{"formula": "tetragonal MgBi₂O₆ (magnesium bismuth oxide)", "sg": "P4₂/mnm", "case": "(100)-oriented surface, 9.7 Å thick", "xc": "PBEsol", "electron affinity χ [eV]": 7.2}